Calculated properties

Sr2BiI, (11-20) film, about 10 Å thick (on the ordered crystal's own axes), with As for the outermost Bi by HSE06 hybrid DFT -> calculated band gap 1.55 eV
(11-20)-oriented YLuO3 surface (R3c, rhombohedral), slab thickness = 5.7 Å by HSE06 hybrid DFT -> calculated band gap 4.81 eV
Ti3Pd3Si2Ge (P-6, hexagonal) by LAK -> calculated band gap 0.00 eV
Mg4SeO3 (Pm-3m, cubic) by ωB97X -> calculated band gap 9.67 eV
TiMo3 (Fm-3m, cubic) by AM05 -> calculated band gap 0.00 eV
(110)-oriented MgSc2Zn surface (P4/mmm, tetragonal), slab thickness = 7.0 Å by HSE06 hybrid DFT -> calculated band gap 0.00 eV
IrF3 (R-3c), (11-20) surface, 12.4 Å film by HSE06 hybrid DFT -> calculated band gap 2.13 eV
Ca4PdAg (P4/mcc), (110) surface, 10.4 Å film by HISS -> calculated band gap 0.00 eV
MnCo4Ga5 (P4/mmm), (110) surface, 7.9 Å film by HSE06 hybrid DFT -> calculated band gap 0.00 eV
La3ZnIn2 (P-3m1), (10-10) surface, 4.7 Å film by r2SCAN meta-GGA -> calculated band gap 0.00 eV
(010)-oriented Ba2PtAuAl4 surface (Amm2, orthorhombic), slab thickness = 4.3 Å by HSE06 hybrid DFT -> calculated band gap 0.00 eV
(100)-oriented Ca6ZnAl surface (I4/mmm, tetragonal), slab thickness = 10.5 Å by HSEsol -> calculated band gap 0.00 eV